Compound & Space group & Method & Remark & Cell volume per atom [A^3/atom] \\
\hline
MgNi3 & P6_3/mmc & r2SCAN meta-GGA & doubtful & 11.9 \\
PoSbBr & P3m1 & DFT-LDA & - & 32.3 \\
Fr3KBr2Cl2 & Cmmm & LAK & - & 44.2 \\
BaSrRu2O6 & I-42m & MACE-MPA-0 (machine-learned potential) & - & 13.0 \\
Hf2TiRu4Al & Pmmm & GGA-PBEsol & - & 15.1 \\
SiGe3C4 & Cm & HSE06 hybrid DFT & - & 11.4 \\
Co4NiCu2 & R3m & EAM (force field) & - & 11.3 \\
Ga3BN3P & P3m1 & r2SCAN meta-GGA & - & 11.6 \\
Cs6RbKAu4P4 & Cm & r2SCAN meta-GGA & - & 34.0 \\
Ta3WMo8 & Immm & GGA-PBEsol & - & 15.9 \\
Y2Zn2Al & P4/mbm & r2SCAN+rVV10 & - & 21.4 \\
PdNi2Al3 & P4/mmm & PET-OMat-S (machine-learned potential) & - & 12.9 \\
RaAg2SnS4 & I222 & r2SCAN meta-GGA & - & 26.4 \\
SrCaCo4Ga4 & F222 & MACE-MPA-0 (machine-learned potential) & - & 18.2 \\
Ni2AlSiGe2 & P1 & SevenNet-l3i5 (machine-learned potential) & - & 14.3 \\
Ti4CoIr3As4 & P-43m & HSE06 hybrid DFT & - & 16.2 \\